DFT results

Compound  System  Method  Remark  Absolute vacuum-level difference between the two surfaces [eV]
a free-standing (010) film of 6 cation layers cut from antipolar orthorhombic (Pbca) ZrO2  indexed on a 10.1 × 5.3 × 5.1 Å cell, with 2 H2O taken up on each face per 51 Å² cell  PBEsol on r²SCAN+rVV10 geometries  not checked against measurements; sensitive to the arrangement of H  0.00